## Ba3YIn2O6 in P-3m1
r2SCAN results
net spin moment: 0.00 μB per atom

## Ca1 Cs2 F6 Mn1 in No. 225
r²SCAN+U results
net spin moment: 0.50 μB per atom

## Cl6 In2 Np1 Rb1 in No. 146
r²SCAN+U results
net spin moment: 0.40 μB per atom

## Li2 Mn1 O4 Si1 in No. 62
r²SCAN+U results
net spin moment: 0.00 μB per atom

## Mo1 Ti3 V1 in No. 11
r2SCAN results
net spin moment: 0.00 μB per atom

## Ni12PtGa3 in P4/mmm
r2SCAN results
net spin moment: 0.36 μB per atom

## MnRuGe in P-62m
r2SCAN results
net spin moment: 1.39 μB per atom

## Al2 La3 O9 Ti1 in No. 12
r²SCAN+U results
net spin moment: 0.00 μB per atom

## Al1 Ca1 O6 Te1 in No. 163
r2SCAN results
net spin moment: 0.11 μB per atom

## CsCoS2 in C2/m
r²SCAN+rVV10 results
net spin moment: 0.00 μB per atom

## Br6 Mg1 Pu1 Tl1 in No. 163
r²SCAN+rVV10 results
net spin moment: 0.56 μB per atom

## Pt12 V1 Zr3 in No. 123
r2SCAN results
net spin moment: 0.00 μB per atom